DFT results

## splitting of CH3CH* into co-products CH3* and CH* on the (0001) face of cobalt
optB88-vdW//rev-vdW-DF2 results
remark: the same calculation in rev-vdW-DF2 missed its lab check
activation barrier from the adsorbed reactant: 0.97 eV

## dissociation of adsorbed Al(CH3)3Br into Al(CH3)3* and Br* on Al-terminated Al3Ta(110)
rev-vdW-DF2 results
remark: this method missed its lab check; only an estimate, as no saddle converged
activation barrier from the adsorbed reactant: 0.29 eV

## SiCl3CH3* → CH3* + SiCl3* over the Si-terminated (011) facet of IrSi (b < a < c)
optB88-vdW//rev-vdW-DF2 results
remark: the same calculation in rev-vdW-DF2 missed its lab check; only an estimate, as no saddle converged
activation barrier from the adsorbed reactant: 1.32 eV
energy of the transition state relative to the gas-phase reactant: 0.74 eV

## Mo(CO)* ⟶ Mo* + CO* dissociation on the Si-terminated (110) facet of Mo5Si3
r²SCAN+rVV10//rev-vdW-DF2 results
remark: the same calculation in rev-vdW-DF2 missed its lab check
activation barrier from the adsorbed reactant: 1.61 eV